First-principles data

1. clean RuAl(110), Al atom (bonded to 3 Cl, and to 2 Ru and Al of the surface) of intact adsorbed AlCl3, areal coverage of 1.00 per square nanometer: RPBE ΔSCF on r2SCAN+rVV10 geometries (remark: its lab check passed, but had no case like this; its calibration, in a metal, may not carry over; at best metastable, as a reacted form is lower) BE(Al 2p3/2) relative to the Fermi edge with single-line experimental calibration 73.87 eV
2. wurtzite Al0.67Sc0.33N(0001) thin-film capacitor with its top and bottom Pt(111) electrodes shorted together, 8 cation planes thick, ordered alloy with zigzag chains of the rarer cation, at -2% biaxial strain, fcc Pt strained to fit the film, abrupt single-domain model, at the interface that the polarization points away from: r2SCAN+rVV10 (remark: not checked against measurements) distance along the interface normal from the film's last cations to the 1st electrode layer 2.62 Å, buckling Δz of the first electrode plane 0.39 Å, area-normalized Bader charge of the adjacent half-electrode 0.91 e/nm², average net charge on the film's outermost nitrogen atoms from Bader analysis -1.80 e, maximum vertical offset Δz of the film's N from its outermost cations (positive toward the electrode) 0.55 Å
3. amorphous-phase Ga2O3, Ga atom (neighbours O at 1.84, 1.88, 1.92 and 1.99 Å; nearest metal Ga at 2.72 Å; 1.82 Å from the defect) at an O vacancy holding one H (charge 0; as H on metal; the missing O was bonded to 3 Ga; nearest metals Ga at 1.8 Å, Ga at 1.8 Å, Ga at 2.5 Å, Ga at 3.1 Å and Ga at 3.4 Å): HSE06 on r2SCAN geometries (remark: not checked against measurements; a learned potential made the glass; this method's Ga and In couplings were 30 to 70% too small in two measured radicals; the isotropic part lacks core polarization; this form is never the stable one in HSE06) ⁶⁹Ga isotropic hyperfine coupling constant 332 MHz, smallest-magnitude ⁶⁹Ga A-tensor principal value 308 MHz, intermediate-magnitude principal value of the ⁶⁹Ga hyperfine tensor 311 MHz, largest-magnitude principal value of the ⁶⁹Ga hyperfine tensor 376 MHz
4. HfZrO4 (HZO) (space group P-1), Y atom occupying a Hf lattice site (YHf), ordered alloy, under the most favorable growth conditions for the defect, Δμ_Y = -8.3 eV and Δμ_Hf = -9.21 eV relative to the elemental phases: r2SCAN with HSE06 band edges (remark: not checked against measurements) E_form at the VBM (q = +1) 1.34 eV, E_form at the VBM (q = -1) 2.74 eV, E_form (EF at midgap) 0.05 eV
5. Hdmpd adsorbed on Ru(10-11), Hdmpd: 2,4-dimethyl-1,3-pentadiene: rev-vdW-DF2 (remark: this method missed its lab check) E_ads (negative if bound) -2.76 eV, formation energy with CH4(g) and H2(g) as reference states 3.64 eV
6. antipolar orthorhombic HfO2 (Pbca) with 3.12 cat.% Y, 3.12 cat.% Sc and charge-compensating oxygen vacancies (1.56% of O sites), unstressed, disorder represented by a single Hf30YScO63 quasirandom cell: r2SCAN+rVV10 Bader charge of Y (average) 2.25 e, Bader charge of Hf (average) 2.73 e, Bader charge of Sc (average) 2.09 e, Bader charge of O (average) -1.37 e
7. InAs (indium(III) arsenide) (space group P6_3mc), intrinsic I1 fault on the (0001) plane: r2SCAN normal displacement across the fault (positive for expansion) -0.013 Å, electron potential-energy step across the fault, towards the cation face -0.013 eV
8. β-silicon nitride (space group P6_3/m), O-O pair (ON–ON), lowest-energy configuration for each charge state: HSE06 (remark: not checked against measurements) algebraically smallest eigenvalue of Pij, the elastic dipole tensor, in the 0 charge state (positive if the crystal expands) 2.1 eV, middle principal value of the elastic dipole tensor Pij at q = 0 (positive = expands the crystal) 11.7 eV, elastic dipole tensor, max. principal value (q = 0, > 0 for expansion) 20.5 eV
9. hafnon (hafnium orthosilicate), Na at an interstitial site (Na_i): r2SCAN with HSE06 band edges (remark: a lower state may be missing; the carriers may be the host's own; a further charge may be stable) single stable charge state of the dopant 1 e
10. gas-phase reaction WCl4 + H2 → WHCl3 + HCl: transition-state theory on CCSD(T)//PBE0-D3(BJ) (remark: not checked against measurements; oxidative addition wasn't searched) log10 of the rate per molecule in s⁻¹ at a co-reactant partial pressure of 100 Pa and 200 °C -8.9, log10 of the rate per molecule in s⁻¹ at a co-reactant partial pressure of 100 Pa and 300 °C -6.4, log10 of the rate per molecule in s⁻¹ at a co-reactant partial pressure of 100 Pa and 400 °C -4.7
11. amorphous Al2O3 surface bearing 7.2 OH groups per nm², reaction RuCpEt(CO)2 → Ru(C5H5)Et(CO)* + CO (RuCpEt(CO)2 = dicarbonyl(cyclopentadienyl)(ethyl)ruthenium), 1.11 nm² supercell: ωB97M-V//r2SCAN+rVV10 (remark: r2SCAN+rVV10 missed its lab check on barriers; includes a surface proton's move; one patch of a glass that a learned potential made; the slab has a lower form) energy barrier with respect to the adsorbed state 2.02 eV
12. interstitially incorporated O2 molecule in amorphous InGaZnO4 prepared by melt quenching at 3 K/ps: r2SCAN (remark: a learned potential made the glass; not checked against measurements, and a related check on crystals missed) σ[ε(0/-2)] across void-adjacent sites 0.16 eV, σ[ε(0/-1)] across void-adjacent sites 0.18 eV, σ[ε(-1/-2)] across void-adjacent sites 0.22 eV
13. Na–P pair (neutral atoms, isolated), energetically most favorable electronic state identified: scalar-relativistic r2SCAN HOMO energy at 0.1 Å -2.67 eV, HOMO energy at 0.125 Å -1.83 eV, HOMO energy at 0.15 Å -1.52 eV, HOMO energy at 0.2 Å -3.89 eV, HOMO energy at 0.25 Å -4.25 eV, HOMO energy at 0.3 Å -4.52 eV
14. m-hafnium dioxide, Fe at an interstitial site (Fe_i), charge -1, spin 1/2, about C1 symmetry, nucleus: Hf with 7 O at 2.04 to 2.25 Å, 4.43 Å from the atom with the most spin: HSE06 (remark: hardly checked against measurements for such a metal; the orbital term is left out, and may be large; the isotropic part lacks core polarization) isotropic hyperfine coupling constant of ¹⁷⁷Hf 10.5 MHz, ¹⁷⁷Hf anisotropic hyperfine parameter b (A∥ = a + 2b) 0.84 MHz
15. cation-deficient wurtzite GaN with 6.25% of cation sites vacant to compensate Si on 18.8% of cation sites, unstressed, disorder represented by a single Ga36Si9N48 quasirandom cell: r2SCAN+rVV10 calculated density 5.500 g/cc, effective frequency of polar phonons polarised perpendicular to c 573 cm-1, effective polar phonon frequency along the c axis 541 cm-1
16. amorphous phase of In-Ga-Zn-O with 3:1:2 cation stoichiometry, O atom (neighbours Zn at 1.97 Å (which has 4 O), Zn at 2.02 Å (4 O), In at 2.08 Å (5 O), Zn at 2.10 Å (5 O); 2.47 Å from the defect) at an O vacancy (charge +2; the missing O was bonded to 2 In and 2 Zn; nearest metals Zn at 2.1 Å, In at 2.4 Å, In at 2.5 Å, Zn at 2.5 Å and In at 3.2 Å): r2SCAN (remark: such values missed their lab check; a learned potential made the glass; the sign means little, as η is near 1) ¹⁷O quadrupolar coupling constant C_Q -2.66 MHz, asymmetry parameter η of the electric field gradient tensor 0.93
17. the gas-phase dissociative electron attachment e⁻ + AlH(vinyl) → AlH + C2H3⁻: ωB97M-V//ωB97X-D3(BJ) (remark: not checked against measurements) thermochemical reaction threshold ΔE(0 K) 1.49 eV
18. [Hg(CH3N5)(OH)(H2O)2]⁺ in aqueous solution, distorted seesaw, singlet, ligand bound by 1 ring N, protonated at ring N; ligand, in any protonation state: 5-aminotetrazolate: ωB97M-V/SMD//B3LYP-D4 with no outer waters IAO charge on Hg 1.37 e, intrinsic atomic orbital charge on the 5-aminotetrazolate ligand 0.20 e, IAO partial charge of the OH ligand -0.65 e, average net charge per water ligand from IAO population analysis 0.04 e, partial charge on the most positive H atom from intrinsic atomic orbital analysis 0.427 e
19. clean W(110) surface, tetrakis(dimethylamido)zirconium adsorbed on a full inhibitor layer of acetic acid (bound by AcOH → C2H3O2* + ½ H2; 7.4 per nm²), less one molecule per cell,, 1.48 nm² supercell: transition-state theory on optB88-vdW//r2SCAN+rVV10 (remark: not checked against measurements; with estimated vibrations) log10 of the first-order rate constant for molecular desorption in s⁻¹ at 150 °C 11.6
20. monoclinic zirconium oxide (space group P2_1/c), H-vacancy pair (H_i–V_O), net charge -1, oxygen site of coordination number 4, defect symmetry C1: PBEsol at r2SCAN's lattice (remark: the structure may be metastable in r2SCAN) shortest defect bond length d_H-Zr from a single-k-point calculation in the 72-site supercell 2.023 Å
21. adsorbate-free Ge(100) with buckled Ge-Ge dimers in a p(2×2) arrangement, O atom (bonded to Mo) of intact adsorbed MoO2Cl2, areal coverage of 0.78 per square nanometer: PBEsol ΔSCF on r2SCAN+rVV10 geometries (remark: not checked against measurements; less sure, as electrons probably drifted into a level that the hole pulls down) O 1s binding energy minus that of O bonded to Mo in gaseous MoO2Cl2 -2.71 eV
22. bimolecular oxidative-addition reaction between Rh(CH2CHCH2)(CO)(g) and NH3(g) producing RhH(CH2CHCH2)(NH2)(CO)(g): CCSD(T)//ωB97X-D3(BJ) (remark: the same calculation in ωB97M-V missed its lab check on activation energies; its basis overbinds saddles with such heavy atoms, so the barrier is probably too low) activation enthalpy ΔH‡ at 298 K for the singlet pathway from isolated reactants 16.5 kJ mol⁻¹
23. Tc–Ba pair (neutral atoms, isolated), lowest electronic state found, relative to the separated-atom limit: scalar-relativistic ωB97M-V (remark: not checked against measurements) potential energy of interaction with the atoms 1.4 Å apart 44.12 eV, potential energy of interaction with the atoms 1.5 Å apart 27.13 eV, potential energy of interaction with the atoms 1.6 Å apart 16.16 eV, potential energy of interaction with the atoms 1.8 Å apart 4.709 eV, potential energy of interaction with the atoms 2 Å apart 0.586 eV, potential energy of interaction with the atoms 2.2 Å apart -0.766 eV
24. aqueous conversion of [Ca(C6H5O7)(H2O)5]⁻ (dodecahedral, singlet, ligand bound by 1 alcohol OH and 2 carboxyl O, protonated at coordinated alcohol O) to [Ca(C6H5O7)(H2O)4]⁻ (capped octahedral, singlet, ligand bound by 1 alcohol OH and 2 carboxyl O, protonated at coordinated alcohol O), balanced by liquid water; ligand, in any protonation state: citrate: ωB97M-V/SMD//B3LYP-D4 with no outer waters (remark: not checked against measurements) standard-state Gibbs free energy change (25 °C) -2.2 kJ mol⁻¹
25. dissociation of adsorbed CH3NH2 into adsorbed CH3NH and H on Cu(111): non-spin-polarized r2SCAN+rVV10//rev-vdW-DF2 in VASP (remark: the same calculation in rev-vdW-DF2 missed its lab check; these minima needn't be the lowest) activation barrier of the forward step, referenced to the local minimum just before the saddle point 1.581 eV, barrier of the reverse reaction from the nearest minimum on the product side of the transition state 0.909 eV
26. three-step thermal ALD of Al3Ta with TaF5, Al(CH3)3 and H2 pulses, in that order, on Al-terminated Al3Ta(110), doses: 10 Pa for 2 s then 100 Pa for 10 s then 100 Pa for 10 s, with 5 s purges: a mean-field microkinetic model on r2SCAN+rVV10//rev-vdW-DF2 (worse than guessing on published processes) (remark: this model missed its lab check; saturation is unsure, as dense layers rebuild the surface; growth, with solid C favoured; the co-reactant alone keeps depositing its own metal; may be a numerical spike; the outcome rests on a by-product's vapour pressure, which is very unsure) net Al gain per ALD cycle at a substrate temperature of 300 °C 4.7 atoms/nm², net Ta gain per ALD cycle at a substrate temperature of 300 °C 2.3 atoms/nm²
27. amorphous Al2O3 on monolayer MoS2, O atom (bonded to 3 Al at 1.72 to 1.82 Å; 2.4 Å from the defect's centre; 2.6 Å into the amorphous Al2O3 from the interface) at an O dangling bond (backed by one Al) (charge -1; 1.3 Å into the amorphous Al2O3 from the interface) in a stack: HSE06 ΔSCF on HSE06+D3(BJ) geometries (remark: atoms' shifts narrowly missed their lab check; one small model of the interface) O 1s BE shift vs. the same atom without the defect -1.70 eV
28. the gas-phase dissociation MoO2Cl2(NHMe2) → MoO2Cl(NHMe2) + Cl: PBE0-D3(BJ)//ωB97X-D3(BJ) (remark: not checked against measurements) bond dissociation energy (BDE) at 0 K 3.34 eV
29. the aqueous equilibrium [Fe(H2O)6]³⁺ + CH5N ⇌ [Fe(CH5N)(H2O)5]³⁺ + H2O, ligand, in any protonation state: methylamine: r2SCAN-D4/SMD//B3LYP-D4 with 12 explicit outer waters (remark: the same calculation in ωB97M-V/SMD missed its lab check; the method's mean absolute error on like measurements is 1.9 log units) binding constant expressed as log10 K at 25 °C 1.9
30. otherwise passivated Si(001)-(2×1):H surface, reaction SiH2Br2(g) → SiH2Br* + Br* (dissociative adsorption) at the two atoms of one dimer (bare Si and bare Si), 2.36 nm² supercell: HSE06-D3(BJ)//r2SCAN+rVV10 with a ωB97M-V cluster correction (remark: not checked against measurements) pre-reaction adsorption energy (negative = energetically favorable) -0.62 eV, reaction energy relative to the separated reactants -2.70 eV
31. selenium adatom on free-standing single-layer 1T-HfSe2: dielectric-dependent range-separated hybrid r2SCAN (remark: one charge is never the lowest in HSE06 (negative U); such values missed their lab check) (0/+) level relative to the valence band maximum -0.01 eV, (0/+) level's depth below the conduction band minimum 2.07 eV, position of the +1/0 defect transition level relative to E_vac -6.51 eV, (−/0) level relative to the valence band maximum 2.07 eV, (−/0) level's depth below the conduction band minimum -0.01 eV, position of the 0/-1 defect transition level relative to E_vac -4.42 eV
32. freestanding anatase (I41/amd) TiO2 (112) slab with 6 cation layers, surface substitution 3 O → 2 N, coverage 1 per 29 Å² on each side: one-shot HSE06 on r2SCAN+rVV10 orbitals and geometries (remark: not checked against measurements; one-shot gaps come out too wide in this compound; the k-mesh can miss a band edge) electron affinity averaged over both surfaces 3.35 eV, theoretical band-gap energy (counting any surface states) 3.98 eV